Computed values

BaRhPtIn2 in P4/nmm, neutral rhodium vacancy, supercell size: 30 atoms, reference: pure elements
functional: MACE-MPA-0 (machine-learned potential)
defect formation enthalpy ΔHf: 0.4 eV

Ca4IrO6 in R-3c, molybdenum on the iridium site, sublattice concentration 1/4
functional: PBEsol
net μ_spin per cell: 1 Bohr magnetons
highest spin magnetic moment among all atomic sites: 0.266 Bohr magnetons

Cd2ZrScBi2 in P-4m2
functional: vdW-DF-cx
remark: doubtful: it includes the strain energy of another functional's geometry
mixing energy relative to CdScBi and CdZrBi in the P4/nmm structure: 28.50 meV per atom

stannite copper cobalt tin selenide, mercury on the copper site, sublattice concentration 1/8
functional: MACE-MPA-0 (machine-learned potential)
substitution energy: 0.3 eV